Q: What does r2SCAN+rVV10 give for Ru adatom on free-standing 1H-MoS2 monolayer with a MoS_6 vacancy, one Mo removed with all six nearest S (relaxed adsorption geometry)?
A: The Ru Bader charge is -0.28 e, the m_Hirshfeld(Ru) is 2.02 μ_B, the net magnetic moment (spin) is 2 μ_B and the closest Ru–Mo distance is 2.84 Å.